Simulation summary

crystal  symmetry  case  theory  remark  net spin magnetisation per cell [μ_B]  maximum site-projected spin moment [μ_B]
orthorhombic HMnOCl  Cmc2₁, No. 36  neutral point defect V_O, 32-atom cell  LDA  -  0.000  4.784
alpha-V2O5  Pmmn  Rh substituting for V, 1 in 8  PBEsol+U  -  2  0.952
HP2-silicon disulfide  -  point defect Bi_Si (site 1 of 3), 1 in 12  PBEsol  doubtful  0.333  0.067
LiUO3  R3c  Pb substituting for Li, 1 in 8  r2SCAN  -  9  1.257
triclinic CuZn₂P₂O₈  P-1, No. 2  point defect Hg_Zn, 1 in 4  LDA+U  -  2  0.677
Fr2MnCl4  I4/mmm  neutral Cl vacancy (next to 1 Mn), 28-atom cell  r2SCAN+rVV10  -  1  4.525
FrNa2SbS4  I-42m  Sn substituting for Sb, 1 in 4  r2SCAN  -  1  0.171
tetragonal BaTiO3  P4mm  Mg substituting for Ti, 25% Mg  DD-r2SCANH  doubtful  0.250  0.046